{"formula": "2H-WSe2 (P63/mmc) with V on 12.5% of the W sites (2.0×10²¹ cm⁻³)", "case": "bulk layered crystal, periodic array of neutral dopants, at the undoped r2SCAN+rVV10 lattice, no spin-orbit coupling", "xc": "LAK on r²SCAN+rVV10 geometries", "remark": "not checked against measurements", "energy of the conduction valley at 0.25 along K→H above the CBM, undoped host [eV]": 0.263, "change on doping in the energy of the conduction valley at 0.25 of the way from K to H relative to the band edge [eV]": -0.080, "energy separation of the K valence valley below the VBM in the pristine host [eV]": 0.223, "variation with doping of the valence-band valley depth at K below the VB maximum [eV]": 0.083}
{"formula": "Ti-doped 2H-WS2 (P63/mmc) with 4.17% of W sites substituted (7.7×10²⁰ cm⁻³)", "case": "bulk layered compound, periodic impurities in the neutral charge state, lattice vectors from r2SCAN+rVV10 before doping, SOC off", "xc": "TASK on r²SCAN+rVV10 geometries", "remark": "not checked against measurements; its carriers just fill a band of the ordered array, and might be free in a random alloy", "energy of the conduction valley at 0.25 along K→H above the CBM, undoped host [eV]": 0.022, "change on doping in the energy of the conduction valley at 0.25 of the way from K to H relative to the band edge [eV]": 0.016}